Relaxed structures from a DFT study of the As vacancy at the As core of the perfect 60° dislocation in GaAs (F-43m)

They can include metastable forms and reference structures, such as a clean host or a free molecule. Learned potentials proposed many of the starting structures, and made any amorphous part.

The defect in the perfect supercell (As287Ga288, charge -2, net moment 1 μB), relaxed in r2SCAN:
575
Lattice="20.8284 -19.6372 0 20.8284 19.6372 0 0 0 16.0337" pbc="T T T"
As 20.826 -17.18 0.006
Ga 23.137 -16.362 0.005
As 16.196 -13.91 0.004
As 23.138 -13.908 0.003
Ga 18.507 -13.091 0.004
Ga 25.451 -13.085 0.003
As 11.568 -10.638 0.003
As 18.509 -10.635 0.003
As 25.452 -10.634 0.001
Ga 13.881 -9.819 0.003
Ga 20.823 -9.816 0.002
Ga 27.766 -9.803 0.003
As 13.881 -7.362 0.003
As 20.822 -7.362 0.001
As 27.77 -7.359 -0.002
Ga 9.253 -6.544 0.004
Ga 16.195 -6.543 0.002
Ga 23.139 -6.544 -0.001
Ga 30.058 -6.431 0.001
As 9.254 -4.088 0.005
As 16.197 -4.088 0.001
Ga 4.625 -3.271 0.007
Ga 11.568 -3.268 0.003
Ga 18.513 -3.27 0
As 4.627 -0.816 0.006
As 11.57 -0.813 0.003
As 18.515 -0.815 0
As 39.345 -0.816 0.013
Ga 6.939 0.005 0.005
Ga 13.885 0.007 0.001
Ga 34.628 -0.024 0
Ga 41.649 0.001 0.011
As 34.712 2.445 0.003
As 6.941 2.459 0.004
As 13.885 2.462 0.002
As 20.831 2.456 0.001
Ga 9.255 3.282 0.003
Ga 16.2 3.281 0.002
Ga 37.016 3.267 0.006
As 9.255 5.735 0.003
As 16.198 5.735 0.006
As 23.144 5.726 0.003
As 30.086 5.72 0
Ga 25.461 6.541 0.001
Ga 32.398 6.54 0.002
Ga 11.569 6.563 0.004
Ga 18.514 6.554 0.006
As 11.567 9.014 0.006
As 18.511 9.007 0.012
As 25.456 8.999 0.005
Ga 13.885 9.831 0.019
Ga 20.825 9.823 0.009
Ga 27.77 9.816 0.004
As 20.824 12.277 0.014
As 27.768 12.273 0.006
Ga 16.189 13.115 0.02
Ga 23.137 13.094 0.01
As 23.142 15.548 0.012
Ga 18.537 16.364 0.04
As 37.08 -4.076 0.086
As 13.882 12.276 0.054
As 33.483 -4.022 1.751
Ga 29.027 -3.328 1.853
Ga 31.324 -0.096 1.866
Ga 19.659 -16.368 2.009
As 19.666 -13.911 2.008
As 26.613 -13.903 2.006
Ga 15.036 -13.095 2.007
Ga 21.978 -13.09 2.007
As 15.037 -10.637 2.007
As 21.981 -10.635 2.006
As 28.932 -10.625 2.003
Ga 17.351 -9.818 2.007
Ga 24.296 -9.813 2.004
Ga 31.243 -9.773 2.005
As 10.41 -7.363 2.008
As 17.352 -7.362 2.006
As 24.296 -7.361 2.003
As 31.255 -7.333 1.979
Ga 12.724 -6.544 2.007
Ga 19.667 -6.543 2.005
Ga 26.614 -6.536 1.992
Ga 33.565 -6.43 2.035
As 5.784 -4.089 2.012
As 12.725 -4.088 2.007
As 19.668 -4.088 2.004
As 26.659 -4.087 1.976
Ga 8.096 -3.269 2.01
Ga 15.039 -3.268 2.005
Ga 21.987 -3.274 2.001
As 28.97 -0.854 1.968
As 1.158 -0.816 2.014
As 8.098 -0.814 2.009
As 15.041 -0.813 2.006
As 21.991 -0.818 2.001
As 35.859 -0.842 1.989
Ga 3.467 0.003 2.012
Ga 10.412 0.007 2.007
Ga 17.358 0.005 2.004
Ga 24.314 -0.008 1.992
Ga 38.155 -0.015 2.01
As 31.258 2.395 1.976
As 38.18 2.447 2.007
As 3.47 2.458 2.009
As 10.413 2.461 2.007
As 17.357 2.46 2.006
As 24.306 2.45 2
Ga 5.783 3.281 2.008
Ga 12.727 3.283 2.007
Ga 19.674 3.276 2.005
Ga 26.627 3.261 1.993
Ga 33.55 3.26 1.996
As 12.727 5.736 2.008
As 19.671 5.731 2.01
As 26.616 5.721 2.003
As 33.553 5.721 2.006
Ga 21.987 6.547 2.007
Ga 28.932 6.538 2.003
Ga 8.099 6.562 2.006
Ga 15.043 6.553 2.014
As 15.043 9.003 2.022
As 21.983 9.002 2.013
As 28.926 8.997 2.008
Ga 17.355 9.83 2.02
Ga 24.298 9.819 2.01
Ga 31.239 9.817 2.007
As 17.352 12.28 2.024
As 24.297 12.274 2.014
Ga 19.664 13.095 2.023
Ga 26.61 13.093 2.011
As 19.694 15.548 2.04
Ga 21.996 16.365 2.027
Ga 35.784 -3.322 2.051
As 30.117 -4.081 3.949
Ga 32.478 -3.326 3.869
As 20.824 -17.183 4.013
Ga 23.136 -16.362 4.013
As 16.195 -13.914 4.011
As 23.139 -13.907 4.011
Ga 18.506 -13.093 4.011
Ga 25.453 -13.084 4.01
As 11.567 -10.64 4.011
As 18.509 -10.636 4.011
As 25.456 -10.631 4.008
Ga 13.88 -9.82 4.011
Ga 20.823 -9.816 4.01
Ga 27.772 -9.803 4.005
As 13.88 -7.363 4.011
As 20.824 -7.361 4.009
As 27.779 -7.354 3.998
Ga 9.253 -6.544 4.013
Ga 16.194 -6.543 4.01
Ga 23.142 -6.542 4.004
Ga 30.103 -6.527 3.981
As 9.254 -4.088 4.014
As 16.194 -4.088 4.009
As 23.156 -4.088 3.997
As 37.028 -4.087 4.038
Ga 4.63 -3.271 4.021
Ga 11.568 -3.268 4.012
Ga 18.51 -3.27 4.006
Ga 25.488 -3.281 3.974
As 32.405 -0.852 3.959
As 4.628 -0.816 4.016
As 11.57 -0.813 4.011
As 18.514 -0.814 4.008
As 25.477 -0.824 3.991
As 39.336 -0.819 4.014
Ga 6.94 0.006 4.014
Ga 13.884 0.007 4.01
Ga 20.833 0.001 4.004
Ga 27.81 -0.029 3.962
Ga 34.708 -0.025 3.986
Ga 41.645 -0.003 4.016
As 27.783 2.435 3.993
As 34.71 2.441 4.004
As 6.942 2.46 4.012
As 13.885 2.461 4.011
As 20.83 2.457 4.008
Ga 30.105 3.236 3.976
Ga 9.255 3.283 4.011
Ga 16.201 3.279 4.013
Ga 23.149 3.27 4.003
Ga 37.017 3.264 4.008
As 9.256 5.736 4.01
As 16.199 5.732 4.019
As 23.143 5.727 4.011
As 30.09 5.704 3.999
Ga 25.46 6.541 4.007
Ga 32.397 6.538 4.007
Ga 11.57 6.564 4.011
Ga 18.514 6.552 4.016
As 11.569 9.014 4.007
As 18.512 9.004 4.023
As 25.455 8.999 4.013
Ga 13.883 9.839 4.021
Ga 20.826 9.821 4.02
Ga 27.769 9.817 4.011
As 13.88 12.283 4.021
As 20.826 12.275 4.026
As 27.768 12.274 4.015
Ga 16.19 13.102 4.033
Ga 23.139 13.092 4.021
As 23.15 15.547 4.03
Ga 18.505 16.361 4.031
Ga 19.661 -16.368 6.017
As 19.666 -13.911 6.016
As 26.612 -13.904 6.015
Ga 15.037 -13.097 6.014
Ga 21.979 -13.09 6.015
As 15.037 -10.638 6.015
As 21.982 -10.635 6.013
As 28.928 -10.628 6.011
Ga 17.351 -9.819 6.014
Ga 24.298 -9.813 6.011
Ga 31.244 -9.8 6.012
As 10.41 -7.364 6.016
As 17.351 -7.362 6.014
As 24.3 -7.36 6.008
As 31.243 -7.352 6.005
Ga 12.724 -6.544 6.015
Ga 19.667 -6.544 6.011
Ga 26.622 -6.542 6
Ga 33.563 -6.531 6.025
As 5.787 -4.09 6.024
As 12.725 -4.088 6.015
As 19.669 -4.088 6.007
As 26.629 -4.089 5.992
As 33.546 -4.083 5.986
Ga 8.099 -3.269 6.02
Ga 15.039 -3.268 6.014
Ga 21.988 -3.274 5.997
Ga 28.962 -3.286 5.957
Ga 35.862 -3.285 6.038
As 1.153 -0.817 6.021
As 8.099 -0.814 6.017
As 15.042 -0.813 6.014
As 21.992 -0.818 6.005
As 28.939 -0.828 5.989
As 35.863 -0.825 6.012
Ga 3.465 0.002 6.019
Ga 10.412 0.007 6.016
Ga 17.358 0.005 6.013
Ga 24.316 -0.007 5.994
Ga 31.264 -0.03 5.965
Ga 38.172 -0.01 6.019
As 31.247 2.435 5.997
As 38.179 2.45 6.016
As 3.468 2.457 6.017
As 10.413 2.461 6.015
As 17.357 2.46 6.017
As 24.306 2.45 6.005
Ga 5.781 3.279 6.016
Ga 12.727 3.284 6.015
Ga 19.675 3.276 6.014
Ga 26.627 3.259 5.996
Ga 33.557 3.259 6.006
As 12.726 5.737 6.016
As 19.671 5.731 6.021
As 26.617 5.719 6.008
As 33.553 5.72 6.012
Ga 21.988 6.546 6.017
Ga 28.933 6.534 6.001
Ga 8.098 6.558 6.014
Ga 15.041 6.559 6.023
As 15.038 9.01 6.028
As 21.984 9.001 6.024
As 28.927 8.994 6.011
Ga 17.353 9.827 6.029
Ga 24.299 9.817 6.02
Ga 31.239 9.816 6.015
As 17.352 12.278 6.036
As 24.297 12.273 6.025
Ga 19.664 13.095 6.031
Ga 26.61 13.092 6.02
As 19.666 15.549 6.039
Ga 21.977 16.364 6.031
As 20.822 -17.183 8.022
Ga 23.135 -16.363 8.021
As 16.194 -13.913 8.02
As 23.138 -13.908 8.02
Ga 18.506 -13.094 8.019
Ga 25.453 -13.085 8.018
As 11.568 -10.639 8.019
As 18.508 -10.637 8.018
As 25.454 -10.632 8.017
Ga 13.881 -9.819 8.019
Ga 20.822 -9.817 8.017
Ga 27.771 -9.809 8.016
As 13.881 -7.362 8.019
As 20.823 -7.362 8.015
As 27.77 -7.358 8.012
Ga 9.254 -6.545 8.021
Ga 16.195 -6.543 8.018
Ga 23.141 -6.545 8.011
Ga 30.09 -6.538 8.011
As 9.257 -4.089 8.023
As 16.197 -4.087 8.016
As 23.135 -4.09 8.002
As 30.082 -4.087 7.994
Ga 4.624 -3.272 8.027
Ga 11.57 -3.268 8.021
Ga 18.514 -3.271 8.013
Ga 25.453 -3.277 7.989
Ga 32.407 -3.283 8.012
As 4.627 -0.816 8.023
As 11.571 -0.813 8.02
As 18.517 -0.815 8.015
As 25.462 -0.821 8.003
As 32.395 -0.823 8
As 39.334 -0.819 8.028
Ga 6.939 0.005 8.021
Ga 13.885 0.007 8.019
Ga 20.836 -0.001 8.011
Ga 27.785 -0.011 7.996
Ga 34.711 -0.014 8.019
Ga 41.645 -0.003 8.025
As 27.775 2.448 8.005
As 34.709 2.447 8.018
As 6.941 2.459 8.02
As 13.885 2.462 8.02
As 20.833 2.455 8.016
Ga 9.255 3.282 8.019
Ga 16.2 3.282 8.022
Ga 23.152 3.268 8.012
Ga 30.091 3.264 7.997
Ga 37.02 3.265 8.021
As 9.255 5.735 8.019
As 16.198 5.737 8.027
As 23.146 5.724 8.018
As 30.085 5.723 8.01
Ga 25.463 6.538 8.015
Ga 32.399 6.539 8.016
Ga 11.57 6.56 8.02
Ga 18.514 6.554 8.026
As 11.568 9.011 8.021
As 18.509 9.008 8.035
As 25.458 8.996 8.021
Ga 13.881 9.839 8.033
Ga 20.825 9.822 8.029
Ga 27.772 9.813 8.018
As 13.874 12.29 8.046
As 20.822 12.276 8.037
As 27.77 12.271 8.022
Ga 16.19 13.1 8.041
Ga 23.136 13.092 8.03
As 23.139 15.547 8.033
Ga 18.495 16.361 8.043
As 37.007 -4.085 8.063
Ga 19.661 -16.368 10.027
As 19.665 -13.911 10.024
As 26.611 -13.905 10.023
Ga 15.037 -13.095 10.024
Ga 21.978 -13.091 10.024
As 15.037 -10.637 10.023
As 21.979 -10.636 10.022
As 28.924 -10.629 10.023
Ga 10.412 -9.82 10.023
Ga 17.351 -9.818 10.023
Ga 24.294 -9.816 10.021
Ga 31.239 -9.801 10.025
As 10.411 -7.363 10.025
As 17.352 -7.362 10.021
As 24.293 -7.363 10.018
As 31.235 -7.352 10.025
Ga 12.725 -6.544 10.024
Ga 19.667 -6.544 10.02
Ga 26.611 -6.544 10.018
As 5.786 -4.091 10.028
As 12.727 -4.088 10.024
As 19.668 -4.089 10.017
As 26.585 -4.091 9.997
Ga 8.098 -3.27 10.026
Ga 15.042 -3.269 10.022
Ga 21.986 -3.274 10.013
Ga 28.899 -3.279 9.988
As 1.153 -0.817 10.029
As 8.099 -0.814 10.025
As 15.043 -0.813 10.022
As 21.99 -0.818 10.016
As 28.925 -0.821 10.006
As 35.86 -0.822 10.034
Ga 3.465 0.001 10.027
Ga 10.412 0.007 10.024
Ga 17.36 0.004 10.021
Ga 24.312 -0.007 10.015
Ga 31.242 0.001 10.005
Ga 38.171 -0.008 10.034
As 3.468 2.457 10.025
As 10.413 2.461 10.024
As 17.359 2.459 10.024
As 24.305 2.45 10.017
As 31.237 2.459 10.008
As 38.178 2.451 10.028
Ga 5.781 3.278 10.024
Ga 12.728 3.283 10.024
Ga 19.676 3.275 10.022
Ga 26.625 3.261 10.017
Ga 33.556 3.262 10.026
As 12.726 5.736 10.025
As 19.673 5.729 10.027
As 26.617 5.721 10.02
As 33.554 5.723 10.023
Ga 21.989 6.545 10.024
Ga 28.931 6.538 10.019
Ga 8.097 6.557 10.023
Ga 15.039 6.564 10.032
As 15.034 9.02 10.041
As 21.985 9 10.03
As 28.927 8.997 10.023
Ga 17.349 9.836 10.04
Ga 24.3 9.816 10.026
As 24.299 12.272 10.031
Ga 19.656 13.098 10.041
Ga 26.612 13.09 10.027
As 19.657 15.551 10.049
Ga 21.972 16.364 10.037
Ga 33.547 -6.514 10.053
As 33.51 -4.063 10.076
Ga 35.84 -3.28 10.08
As 17.339 12.289 10.055
As 20.824 -17.183 12.031
Ga 23.135 -16.364 12.029
As 16.194 -13.912 12.028
As 23.137 -13.909 12.028
Ga 18.506 -13.093 12.028
Ga 25.451 -13.087 12.027
As 11.568 -10.638 12.028
As 18.508 -10.636 12.027
As 25.449 -10.635 12.026
Ga 13.881 -9.819 12.028
Ga 20.822 -9.817 12.026
Ga 27.764 -9.808 12.027
As 13.881 -7.362 12.028
As 20.822 -7.362 12.024
As 27.761 -7.36 12.026
Ga 9.254 -6.544 12.029
Ga 16.196 -6.543 12.026
Ga 23.138 -6.544 12.024
Ga 30.079 -6.527 12.03
As 9.256 -4.088 12.03
As 16.197 -4.088 12.026
As 23.136 -4.09 12.018
As 29.993 -4.08 12.004
Ga 4.625 -3.272 12.032
Ga 11.569 -3.268 12.028
Ga 18.514 -3.271 12.024
Ga 25.457 -3.278 12.021
As 4.626 -0.816 12.031
As 11.571 -0.813 12.028
As 18.516 -0.815 12.025
As 25.465 -0.821 12.018
As 32.368 -0.796 12.017
As 39.337 -0.817 12.039
Ga 6.939 0.005 12.029
Ga 13.885 0.007 12.027
Ga 20.835 -0.001 12.023
Ga 27.794 -0.02 12.036
Ga 41.647 -0.003 12.033
As 27.776 2.443 12.02
As 34.707 2.44 12.033
As 6.941 2.459 12.028
As 13.885 2.461 12.028
As 20.832 2.455 12.026
Ga 9.255 3.282 12.028
Ga 16.201 3.281 12.028
Ga 23.151 3.268 12.024
Ga 30.092 3.26 12.026
Ga 37.016 3.265 12.033
As 9.255 5.735 12.028
As 16.199 5.735 12.032
As 23.145 5.725 12.028
As 30.085 5.722 12.024
Ga 25.462 6.541 12.026
Ga 32.398 6.541 12.028
Ga 11.57 6.561 12.029
Ga 18.515 6.553 12.032
As 11.565 9.013 12.032
As 18.511 9.006 12.038
As 25.457 8.998 12.03
Ga 20.826 9.823 12.035
Ga 27.771 9.816 12.028
Ga 13.873 9.855 12.048
As 20.824 12.276 12.04
As 27.77 12.273 12.031
Ga 23.137 13.092 12.035
As 23.142 15.547 12.036
As 36.982 -4.06 12.114
Ga 32.283 -3.261 12.104
Ga 34.7 -0.029 12.05
As 13.851 12.318 12.084
Ga 16.173 13.126 12.061
Ga 18.478 16.362 12.055
Ga 19.67 -16.356 14.035
As 19.669 -13.902 14.033
As 26.607 -13.909 14.032
Ga 15.037 -13.094 14.034
Ga 21.981 -13.086 14.032
As 15.038 -10.636 14.032
As 21.98 -10.633 14.031
As 28.913 -10.639 14.032
Ga 10.412 -9.82 14.033
Ga 17.351 -9.818 14.032
Ga 24.294 -9.813 14.031
Ga 31.226 -9.812 14.035
As 10.411 -7.363 14.034
As 17.352 -7.362 14.031
As 24.292 -7.363 14.027
Ga 12.725 -6.543 14.032
Ga 19.667 -6.544 14.03
Ga 26.608 -6.538 14.036
As 5.784 -4.089 14.036
As 12.726 -4.087 14.032
As 19.668 -4.089 14.028
As 26.604 -4.089 14.022
Ga 33.551 -4.03 14.034
Ga 8.097 -3.269 14.034
Ga 15.041 -3.269 14.031
Ga 21.986 -3.274 14.027
As 1.153 -0.817 14.038
As 8.098 -0.814 14.034
As 15.042 -0.813 14.031
As 21.989 -0.818 14.027
As 28.953 -0.846 14.02
Ga 3.464 0 14.035
Ga 10.412 0.007 14.032
Ga 17.359 0.004 14.03
Ga 24.312 -0.009 14.027
Ga 38.184 0.014 14.043
As 24.306 2.45 14.027
As 31.242 2.441 14.026
As 3.467 2.455 14.034
As 10.413 2.462 14.032
As 17.358 2.459 14.032
As 38.191 2.469 14.037
Ga 5.779 3.275 14.033
Ga 12.727 3.284 14.032
Ga 19.675 3.276 14.031
Ga 26.627 3.262 14.028
Ga 33.551 3.262 14.039
As 12.726 5.737 14.034
As 19.672 5.73 14.035
As 26.616 5.722 14.03
As 33.554 5.724 14.031
Ga 8.092 6.55 14.032
Ga 21.988 6.546 14.033
Ga 28.932 6.539 14.03
Ga 15.041 6.56 14.035
As 15.038 9.014 14.042
As 21.984 9.001 14.038
As 28.927 8.998 14.033
Ga 17.352 9.834 14.042
Ga 24.299 9.818 14.035
As 17.349 12.284 14.049
As 24.297 12.274 14.039
Ga 19.661 13.098 14.045
Ga 26.61 13.092 14.036
As 19.669 15.551 14.049
Ga 21.978 16.364 14.039
As 31.192 -7.37 14.052
Ga 33.492 -6.537 14.124
Ga 28.947 -3.326 14.112
As 35.889 -0.786 14.061
Ga 31.291 -0.03 14.096
Ga 35.837 -3.246 14.193
As 23.138 -4.09 16.032
As 30.357 -4.025 15.957
Ga 25.462 -3.285 16.029
As 32.445 -1.089 15.956
As 25.47 -0.825 16.026
Ga 20.834 0 16.031
Ga 27.804 -0.025 16.016
As 27.78 2.441 16.027
Ga 23.15 3.269 16.031
Ga 30.1 3.258 16.03
